First-principles data

crystal & space group & system & functional & remark & result \\
\hline
Al(CH$_{3}$)ClI* → Al(CH$_{3}$)I* + Cl* step on the Al-terminated γ-TiAl(110) slab & - & - & RPBE//rev-vdW-DF2 & this method puts whole depositions too far uphill & reaction energy with each species adsorbed separately 0.12 eV \\
free-standing rock-salt (Fm-3m) MgO(100) slab with 8 cation layers & - & 2 by 2 cell, each surface having taken up 4 H$_{2}$O for every 35 Å² & r²SCAN+rVV10 & not checked against measurements & bond length averaged over cation layer 1 as counted from each of the two surfaces 2.104 Å; bond length averaged over cation layer 2 as counted from each of the two surfaces 2.090 Å; bond length averaged over cation layer 3 as counted from each of the two surfaces 2.095 Å; bond length averaged over cation layer 4 as counted from each of the two surfaces 2.094 Å \\
a 4-atom Nb cluster on monolayer h-BN & - & lowest heaped or upright form & r²SCAN+rVV10 & - & shortest Nb-Nb distance in the cluster 2.33 Å; shortest bond length to surface N 2.33 Å; sum of the Bader charges of the cluster atoms 0.97 e; sum of the Hirshfeld spin moments of the cluster atoms 0.0 Bohr magnetons; binding energy of the cluster to the surface, relative to the free cluster in the same frozen geometry (positive if bound) 2.15 eV \\
the gas-phase dissociative ionization e⁻ + CrOF3 → CrOF2⁺ + F + 2 e⁻ & - & - & PBE0-D3(BJ)//ωB97X-D3(BJ) & not checked against measurements; the double hybrid and the other functionals disagree & thermodynamic threshold energy at 0 K 14.71 eV \\
gas-phase dissociation Ru(allyl)I⁻ → RuI + allyl⁻ & - & - & ωB97M-V//ωB97X-D3(BJ) & not checked against measurements & 0 K dissociation energy 4.38 eV \\
MoSi2 & I4/mmm & slip by [100] on (010), between atomic planes 1.60 Å apart & RPBE on r²SCAN geometries & not checked against measurements & unstable stacking energy, atoms relaxed only perpendicular to the fault plane 2132 mJ/m² \\
NH$_{2}$/H-terminated Si(100)-(2×1) (one of each per dimer, all NH$_{2}$ on the same side of the dimer row) & - & band of the wag of NH2 bonded to Si (mixed with the Si-N stretch of NH2 bonded to Si; 4 modes per cell) at the reacting site before the step N-H* + HfCl4 → N-HfCl3* + HCl, in-plane cell area of 1.2 nm² & r²SCAN+rVV10 & not checked against measurements; this method's intensities are noisy on Si and Ge, and weak ones by twofold or more & I$_{IR}$ per cell (E ⊥ surface) 210 km/mol \\
GaN & - & Ir-for-Ga substitution (Ir$_\text{Ga}$), net magnetization 0 μB (q = +2), 1 μB (q = +1) & HSE06 + one-dimensional multiphonon theory & such values missed their lab check badly, and real capture can be far faster & hole capture cross section by direct multiphonon emission at 300 K for the defect in charge state +1 3e-19 cm²; hole capture cross section by direct multiphonon emission at 150 K for the defect in charge state +1 2.8e-20 cm²; hole capture cross section by direct multiphonon emission at 450 K for the defect in charge state +1 1.4e-18 cm²; hole capture coefficient C$_{p}$ at 300 K by direct multiphonon capture, initial charge state +1 3.1e-12 cm³/s; local Arrhenius activation energy of the cross-section for capturing a hole at charge +1, near 300 K 0.10 eV \\
amorphous SiO2 with 4.1 OH per nm² & - & reaction O-H* + MoF6 → O-MoF5* + HF at a full inhibitor layer of ethanol (bound by EtOH + OH* → C2H5O* + H2O; 3.4 per nm²), 1.45 nm² cell, gas at 10 Pa & transition-state theory on r²SCAN+rVV10 & not checked against measurements; one patch of a glass that a learned potential made; the slab has a lower form; with estimated vibrations & log10 of the forward prefactor in s⁻¹ at 400 °C, with the adsorbed state as the initial state 11.3; log k (base 10, k in s⁻¹) for the surface reaction from the adsorbed state at 400 °C 0.8 \\
NbC & Fm-3m & Al migration by the vacancy mechanism, on Nb's site, paired with a vacancy of Nb & PBEsol on r²SCAN geometries & not checked against measurements; the ideal crystal is unstable in this method; activation energies built on it missed their lab check & activation energy for migration in three dimensions 4.89 eV; highest transition-state energy among the impurity hops, referenced to the ground-state impurity–vacancy complex 2.19 eV \\
Si4O5N2 on Si(001) & - & O atom (bonded to 2 Si at 1.63 to 1.65 Å with an angle of 121°; 5.3 Å from the defect's centre; 1.9 Å into the Si from the interface) at interstitial H (charge -1; 0.7 Å into the Si from the interface) in a stack & r²SCAN ΔSCF on HSE06 geometries & atoms' shifts narrowly missed their lab check; one small model of the interface; includes this model's interface dipole & ΔE$_{B}$(O 1s) referenced to the average line position inside the a-Si$_{4}$O$_{5}$N$_{2}$ layer without the defect -1.65 eV \\
Lu on the Ga site at the 180° domain boundary on the (10$\bar{1}$0) plane in wurtzite GaN & - & zigzag inversion domain boundary (IDB*), charge state q = 0, one defect per 99 Å² of wall, planar wall motion & HSE06 on r²SCAN+rVV10 geometries & not checked against measurements & energy barrier for the domain wall to step through the defect in the easier direction 3.366 eV; activation energy for the domain wall to step through the defect (harder direction) 3.517 eV; overall energy barrier for the domain wall to pass the defect, easier direction 3.521 eV; overall activation energy for the domain wall to cross the defect, harder direction 3.540 eV; intrinsic domain-wall motion barrier (no defect) for the same wall area 3.425 eV \\
the Σ3 (112)[1-10] symmetric tilt grain boundary in fcc Al & - & - & LAK + Landauer transport & the same calculation in r2SCAN missed its lab check & specific resistance 0.353 fΩ m²; average probability of electron reflection 32.9 %; areal Landauer conductance 0.9324 ×10¹⁵ S/m² \\
the reaction MoF6* + Si* → MoF5* + SiF* on Si-terminated Mo5Si3(110) & - & - & rev-vdW-DF2 & this method missed its lab check; the saddle is only one stage's, and another may be higher; DFT didn't follow the whole path & activation barrier from reactants adsorbed at infinite separation 0.52 eV \\
clean ($\bar{1}$11) face of ZrO$_{2}$ in the monoclinic phase & - & C atom (bonded to H and 2 C; one of 5 alike) of intact adsorbed aniline, adsorption density 0.75 nm⁻² & r²SCAN on r²SCAN+rVV10 geometries & - & Q$_{Bader}$ of C (ground state) -0.06 e; final-state partial charge on C from Bader analysis, including the charge of the core hole -1.24 e; adsorbate Bader electron gain in the core-hole state (overstates charge transfer) 0.13; range of initial-state C 1s core-level shifts among like atoms (max − min) 0.14 eV \\
amorphous indium gallium zinc oxide with an atomic ratio of In:Ga:Zn = 1:1:4 & - & O atom (bonded to 2 Ga and 2 Zn; 2.81 Å from the defect) at interstitial H (charge -1; as H on metal; nearest metals Ga at 1.5 Å, Ga at 2.3 Å, Zn at 2.5 Å, Zn at 3.0 Å and Ga at 3.1 Å) & r2SCAN meta-GGA & such values missed their lab check; a learned potential made the glass; usually not the lowest form at this charge & C_Q(¹⁷O) 2.90 MHz; quadrupolar asymmetry 0.79 \\
TiC & Fm-3m & Pt migration by the vacancy mechanism, on C's site, paired with a vacancy of C & RPBE on r²SCAN geometries & not checked against measurements; activation energies built on it missed their lab check & activation energy for migration in three dimensions 2.54 eV; highest transition-state energy among the impurity hops, referenced to the ground-state impurity–vacancy complex 0.73 eV \\
polar orthorhombic (Pca21) ZrO2 with Mg on 3.12% of the cation sites and compensating vacancies on 1.56% of the O sites & - & (001) film at -2% biaxial strain, one quasi-random Zr31MgO63 cell, uniform polarization reversal with the polar and spacer layers swapping roles & r2SCAN meta-GGA & the same calculation in r2SCAN+rVV10 missed its lab check; real films switch at far lower fields & E$_{c}$ (intrinsic, max. path slope, forward) 8.9 MV/cm; homogeneous-switching coercive field from the path's steepest slope, backward 6.9 MV/cm \\
transfer of one hydrogen atom from adsorbed CH$_{3}$CCH to the Mo/N-terminated β-Mo$_{2}$N(001) surface to leave adsorbed CH$_{3}$CC & - & - & rev-vdW-DF2 & not checked against measurements & reaction energy with each species adsorbed separately -0.09 eV \\
the gas-phase dissociative electron attachment e⁻ + GeH(NH2)3 → GeH(NH2)2 + NH2⁻ & - & - & ωB97M-V//ωB97X-D3(BJ) & not checked against measurements & thermodynamic threshold energy at 0 K 3.03 eV \\
a single Ti adatom on Ti(0001) & - & - & transition-state theory on RPBE with PBEsol's prefactor & the same calculation in r2SCAN+rVV10 missed its lab check on barriers; only a scale, as the barrier is under 3 kT & surface-diffusion hop rate per path, lowest-barrier direction, 100 °C 9.8e+10 s⁻¹; surface-diffusion hop rate per path, lowest-barrier direction, 250 °C 2e+11 s⁻¹; surface-diffusion hop rate per path, lowest-barrier direction, 400 °C 3e+11 s⁻¹ \\
monoclinic P21/c ZrO$_{2}$ with 6.25% cation-site Al doping and 1.56% of O sites vacant for charge compensation & - & in-plane cell vectors of the polar phase's (001) plane scaled by -3% biaxial strain, own orientation of lowest energy, one special quasi-random Zr$_{30}$Al$_{2}$O$_{63}$ cell & r²SCAN+rVV10 & - & crystal volume per cation-sublattice site 33.50 Å3; half the trace of the in-plane stress tensor (tensile positive) -12.2 GPa \\
MoO(OH)Br$_{2}$* → MoO$_{2}$Br$_{2}$* + H* on Mo(110) & - & - & RPBE//rev-vdW-DF2 & - & transition-state energy relative to the adsorbed reactant 0.49 eV \\
free-standing (001) slab of tetragonal (P42/nmc) HfO$_{2}$ with 6 cation layers & - & indexed with a = 3.6 Å, b = 3.6 Å, c = 5.2 Å, coverage of 3 H$_{2}$O per 25 Å² on each surface & r²SCAN+rVV10 & not checked against measurements; the film left that phase as it relaxed, and what it became depends on the search; some molecules are loosely bound and turn easily; sensitive to the arrangement of H & average net cation charge from Bader analysis in cation layer 1, counted from the termination with the higher vacuum level 2.67 e; average net cation charge from Bader analysis in cation layer 2, counted from the termination with the higher vacuum level 2.65 e; average net cation charge from Bader analysis in cation layer 3, counted from the termination with the higher vacuum level 2.65 e; average net cation charge from Bader analysis in cation layer 4, counted from the termination with the higher vacuum level 2.65 e; average net cation charge from Bader analysis in cation layer 5, counted from the termination with the higher vacuum level 2.65 e; average net cation charge from Bader analysis in cation layer 6, counted from the termination with the higher vacuum level 2.67 e \\